Relaxed structures from a DFT study of Mg at the coincidence interface of Mo(110) with Ti(0001)

They can include metastable forms and reference structures, such as a clean host or a free molecule. Learned potentials proposed many of the starting structures, and made any amorphous part.

A slab (MgMo90Ti56, net moment 12.8 μB), relaxed in r2SCAN with the first 29 atoms held:
147
Lattice="0 7.7175 0 -13.6428 0 0 0 0 33.23" pbc="T T F"
Ti -8.291 3.054 13.339
Ti -9.329 5.986 13.331
Ti -7.268 0.128 13.408
Ti -10.351 1.197 13.42
Ti -13.25 1.734 13.438
Ti -2.464 1.994 13.427
Ti -5.329 2.305 13.435
Ti -11.328 4.028 13.448
Ti -0.557 4.403 13.429
Ti -3.414 4.654 13.423
Ti -6.286 5.035 13.434
Ti -1.513 7.059 13.43
Ti -4.371 7.33 13.424
Ti -12.299 6.763 13.455
Mo -11.559 0.61 15.735
Mo -0.627 0.633 15.671
Mo -8.83 0.688 15.682
Mo -3.367 0.73 15.662
Mo -6.092 0.772 15.713
Mo -12.452 3.169 15.702
Mo -9.736 3.237 15.693
Mo -1.538 3.235 15.662
Mo -7.003 3.317 15.715
Mo -4.283 3.332 15.669
Mo -13.357 5.752 15.683
Mo -10.648 5.784 15.722
Mo -2.453 5.841 15.659
Mo -7.922 5.859 15.689
Mo -5.194 5.923 15.683
Mg -0.873 2.575 4.436
Ti -2.798 0.414 6.421
Ti -3.739 3.097 6.427
Ti -5.738 0.862 6.516
Ti -8.682 1.444 6.518
Ti -11.689 2.017 6.477
Ti -6.757 3.634 6.477
Ti -12.649 4.741 6.456
Ti -1.83 5.307 6.476
Ti -4.756 5.797 6.512
Ti -7.721 6.38 6.513
Ti -10.626 6.995 6.544
Ti -13.578 7.589 6.481
Ti -9.709 4.196 6.593
Ti -0.896 2.583 6.973
Ti -5.414 2.599 8.65
Ti -7.365 0.355 8.697
Ti -10.274 1.006 8.716
Ti -8.313 3.121 8.718
Ti -11.357 3.706 8.722
Ti -3.4 4.733 8.698
Ti -6.382 5.311 8.681
Ti -9.312 5.92 8.746
Ti -12.217 6.46 8.689
Ti -1.539 7.083 8.679
Ti -4.412 7.482 8.676
Ti -2.654 1.978 8.827
Ti -0.512 4.429 8.848
Ti -13.101 1.434 8.86
Ti -0.949 2.631 11.044
Ti -2.889 0.336 11.112
Ti -5.739 0.811 11.084
Ti -8.651 1.305 11.149
Ti -3.874 3.079 11.11
Ti -6.698 3.533 11.098
Ti -9.685 4.144 11.135
Ti -1.935 5.378 11.116
Ti -4.809 5.783 11.105
Ti -7.64 6.272 11.12
Ti -10.705 7.024 11.141
Ti -13.622 7.559 11.124
Ti -11.626 2.091 11.161
Ti -12.58 4.869 11.15
Mo -10.629 1.95 17.925
Mo -13.37 1.958 17.888
Mo -7.923 1.991 17.935
Mo -5.189 1.994 17.886
Mo -2.457 1.977 17.867
Mo -11.542 4.519 17.91
Mo -8.825 4.549 17.943
Mo -0.635 4.533 17.875
Mo -6.104 4.573 17.895
Mo -3.368 4.557 17.866
Mo -12.458 7.098 17.902
Mo -9.724 7.104 17.941
Mo -7.016 7.144 17.914
Mo -4.278 7.135 17.875
Mo -1.547 7.112 17.87
Mo -11.558 0.685 20.131
Mo -8.821 0.688 20.137
Mo -6.088 0.692 20.123
Mo -3.365 0.694 20.108
Mo -0.642 0.683 20.113
Mo -12.466 3.254 20.123
Mo -9.735 3.263 20.139
Mo -6.995 3.261 20.131
Mo -4.273 3.27 20.111
Mo -1.551 3.259 20.108
Mo -13.375 5.824 20.118
Mo -10.648 5.834 20.137
Mo -7.906 5.832 20.136
Mo -5.181 5.841 20.115
Mo -2.457 5.835 20.106
Mo -2.456 1.976 22.346
Mo -3.364 4.548 22.345
Mo -0.641 4.548 22.347
Mo -4.272 7.12 22.347
Mo -1.549 7.12 22.346
Mo -13.375 1.976 22.35
Mo -10.644 1.974 22.362
Mo -7.911 1.975 22.36
Mo -5.181 1.975 22.352
Mo -11.555 4.547 22.36
Mo -8.822 4.547 22.36
Mo -6.091 4.548 22.356
Mo -12.466 7.12 22.355
Mo -9.733 7.119 22.361
Mo -7.001 7.121 22.359
Mo -11.556 0.69 24.595
Mo -8.823 0.689 24.599
Mo -6.09 0.688 24.594
Mo -3.365 0.689 24.588
Mo -0.64 0.689 24.589
Mo -12.465 3.262 24.593
Mo -9.734 3.261 24.599
Mo -7 3.261 24.596
Mo -4.273 3.261 24.59
Mo -1.549 3.261 24.587
Mo -13.374 5.834 24.591
Mo -10.645 5.834 24.597
Mo -7.911 5.834 24.598
Mo -5.181 5.833 24.592
Mo -2.457 5.834 24.587
Mo -13.375 1.978 26.719
Mo -10.645 1.978 26.72
Mo -7.912 1.973 26.72
Mo -5.181 1.972 26.718
Mo -2.456 1.975 26.718
Mo -8.823 4.547 26.719
Mo -6.091 4.544 26.719
Mo -3.364 4.546 26.718
Mo -11.555 4.551 26.72
Mo -0.641 4.551 26.718
Mo -12.465 7.123 26.719
Mo -9.734 7.122 26.72
Mo -7.001 7.117 26.72
Mo -4.272 7.118 26.718
Mo -1.549 7.122 26.718

A slab (MgMo90Ti56, net moment 12.8 μB), relaxed in r2SCAN with the first 29 atoms held:
147
Lattice="0 7.7175 0 -13.6428 0 0 0 0 33.23" pbc="T T F"
Ti -8.291 3.054 13.339
Ti -9.329 5.986 13.331
Ti -7.268 0.128 13.408
Ti -10.351 1.197 13.42
Ti -13.25 1.734 13.438
Ti -2.464 1.994 13.427
Ti -5.329 2.305 13.435
Ti -11.328 4.028 13.448
Ti -0.557 4.403 13.429
Ti -3.414 4.654 13.423
Ti -6.286 5.035 13.434
Ti -1.513 7.059 13.43
Ti -4.371 7.33 13.424
Ti -12.299 6.763 13.455
Mo -11.559 0.61 15.735
Mo -0.627 0.633 15.671
Mo -8.83 0.688 15.682
Mo -3.367 0.73 15.662
Mo -6.092 0.772 15.713
Mo -12.452 3.169 15.702
Mo -9.736 3.237 15.693
Mo -1.538 3.235 15.662
Mo -7.003 3.317 15.715
Mo -4.283 3.332 15.669
Mo -13.357 5.752 15.683
Mo -10.648 5.784 15.722
Mo -2.453 5.841 15.659
Mo -7.922 5.859 15.689
Mo -5.194 5.923 15.683
Mg -6.785 3.657 4.441
Ti -3.899 3.09 6.423
Ti -4.858 5.786 6.422
Ti -2.856 0.376 6.482
Ti -5.797 0.916 6.459
Ti -8.642 1.5 6.473
Ti -0.873 2.581 6.487
Ti -9.583 4.196 6.495
Ti -12.597 4.798 6.512
Ti -1.925 5.312 6.533
Ti -7.673 6.379 6.501
Ti -13.555 7.547 6.517
Ti -11.578 2.024 6.558
Ti -10.597 6.931 6.569
Ti -6.751 3.62 6.979
Ti -7.377 0.436 8.704
Ti -10.278 0.929 8.729
Ti -13.22 1.532 8.71
Ti -2.451 2.07 8.659
Ti -11.286 3.778 8.706
Ti -0.546 4.269 8.697
Ti -3.537 4.743 8.682
Ti -9.253 5.87 8.743
Ti -12.254 6.492 8.719
Ti -1.522 7.021 8.686
Ti -4.41 7.482 8.652
Ti -5.26 2.451 8.817
Ti -6.349 5.451 8.836
Ti -8.505 3.083 8.885
Ti -6.677 3.527 11.033
Ti -2.876 0.382 11.088
Ti -5.753 0.757 11.094
Ti -11.637 2.093 11.139
Ti -0.927 2.64 11.114
Ti -3.793 3.077 11.108
Ti -12.64 4.871 11.146
Ti -1.905 5.369 11.1
Ti -4.76 5.796 11.113
Ti -7.665 6.277 11.138
Ti -13.606 7.622 11.126
Ti -8.673 1.282 11.16
Ti -9.717 4.168 11.159
Ti -10.711 6.995 11.152
Mo -10.629 1.949 17.925
Mo -13.37 1.958 17.889
Mo -7.923 1.991 17.934
Mo -5.19 1.994 17.885
Mo -2.457 1.977 17.867
Mo -11.542 4.519 17.91
Mo -8.825 4.549 17.943
Mo -0.636 4.533 17.875
Mo -6.104 4.573 17.895
Mo -3.368 4.558 17.867
Mo -12.459 7.097 17.902
Mo -9.724 7.104 17.941
Mo -7.016 7.144 17.913
Mo -4.278 7.135 17.874
Mo -1.547 7.113 17.869
Mo -11.558 0.685 20.131
Mo -8.821 0.688 20.137
Mo -6.088 0.692 20.123
Mo -3.365 0.694 20.108
Mo -0.642 0.683 20.112
Mo -12.466 3.253 20.123
Mo -9.736 3.263 20.138
Mo -6.996 3.262 20.131
Mo -4.273 3.27 20.111
Mo -1.551 3.259 20.108
Mo -13.375 5.824 20.117
Mo -10.649 5.834 20.136
Mo -7.906 5.832 20.136
Mo -5.181 5.841 20.115
Mo -2.457 5.835 20.106
Mo -2.456 1.976 22.345
Mo -3.364 4.548 22.345
Mo -0.641 4.548 22.347
Mo -4.272 7.121 22.347
Mo -1.549 7.12 22.346
Mo -13.375 1.976 22.35
Mo -10.644 1.974 22.361
Mo -7.912 1.976 22.36
Mo -5.181 1.976 22.351
Mo -11.555 4.547 22.36
Mo -8.822 4.548 22.36
Mo -6.091 4.549 22.356
Mo -12.466 7.12 22.355
Mo -9.733 7.12 22.361
Mo -7.001 7.121 22.359
Mo -11.556 0.69 24.595
Mo -8.822 0.689 24.599
Mo -6.09 0.689 24.594
Mo -3.364 0.69 24.588
Mo -0.64 0.69 24.589
Mo -12.465 3.263 24.593
Mo -9.734 3.262 24.598
Mo -7 3.262 24.596
Mo -4.273 3.262 24.59
Mo -1.549 3.262 24.587
Mo -13.374 5.835 24.591
Mo -10.645 5.835 24.597
Mo -7.911 5.834 24.598
Mo -5.181 5.834 24.592
Mo -2.456 5.835 24.587
Mo -13.375 1.979 26.719
Mo -10.645 1.979 26.72
Mo -7.911 1.973 26.719
Mo -5.181 1.973 26.718
Mo -2.456 1.976 26.718
Mo -8.823 4.548 26.719
Mo -6.09 4.545 26.719
Mo -3.363 4.547 26.718
Mo -11.555 4.551 26.72
Mo -0.641 4.551 26.718
Mo -12.465 7.124 26.719
Mo -9.734 7.123 26.719
Mo -7.001 7.118 26.719
Mo -4.271 7.118 26.718
Mo -1.548 7.123 26.718
